Simulation summary

According to HSE06 hybrid DFT, CsVBr$_3$ (P6$_3$/mmc) has a largest atomic magnetic moment of 2.56 μ_B, a saturation magnetization of 0.00 T and a ferromagnetic stabilization energy relative to the lowest competing magnetic order of -82 meV per magnetic atom. In the lab, it shows an ordered moment of 1.8 μB (CsNiCl3 type, for V, extrapolated to 0 K, neutron diffraction). According to r2SCAN meta-GGA, Mg2CoH6 (Fm-3m) has a largest atomic magnetic moment of 0.41 μ_B, a saturation magnetization of 0.11 T, an unsigned degree of spin polarisation at E$_F$ of 11 % and a ferromagnetic stabilization energy relative to the lowest competing magnetic order of 2 meV per magnetic atom. According to r2SCAN meta-GGA, Ni$_3$Se$_2$S (P6$_3$/mmc) has a largest atomic magnetic moment of 1.19 μ_B and a saturation magnetization of 0.00 T. At the r2SCAN meta-GGA level, EuIrAs (I4$_1$md) shows a largest atomic magnetic moment of 6.69 μ_B, a saturation magnetization of 0.00 T, an unsigned degree of spin polarisation at E$_F$ of 0.0 % and a ferromagnetic stabilization energy relative to the lowest competing magnetic order of -1 meV per magnetic atom.